First-principles data

O2Pu2Te [I4/mmm] was studied in DFT (r2SCAN), where its nearest neighbours (Pu–O) equals 2.33 Å and its nearest neighbours (Pu–Te) equals 3.45 Å.
Within DFT (r2SCAN), Pd3Se2 [Cmcm] is found to have a nearest neighbours (Pd–Se) of 2.50 Å.
Within r²SCAN+rVV10, Co3Se12Ta4 [P-1] is found to have a nearest neighbours (Co–Se) of 2.33 Å and a nearest neighbours (Ta–Se) of 2.50 Å.
Within r²SCAN+rVV10, Ca4AlN [Cmcm] is found to have a nearest neighbours (Ca–N) of 2.30 Å and a nearest neighbours (Ca–Al) of 3.29 Å.
SiTiY [Pnma] was studied in DFT (r2SCAN), where its nearest neighbours (Ti–Si) equals 2.69 Å and its nearest neighbours (Y–Si) equals 2.96 Å.
Nb5Ga2Al [I4/mcm] was studied in DFT (r2SCAN), where its nearest neighbours (Ga–Ga) equals 2.56 Å, its nearest neighbours (Nb–Ga) equals 2.65 Å and its nearest neighbours (Nb–Al) equals 2.78 Å.
InPdPu [P6_3/mmc] was studied in DFT (r2SCAN), where its nearest neighbours (Pd–In) equals 2.88 Å and its nearest neighbours (Pu–Pu) equals 2.93 Å.
FeIn2O6Sc [R3] was studied in r²SCAN+U, where its nearest neighbours (Fe–O) equals 1.99 Å, its nearest neighbours (Sc–O) equals 2.05 Å and its nearest neighbours (In–O) equals 2.12 Å.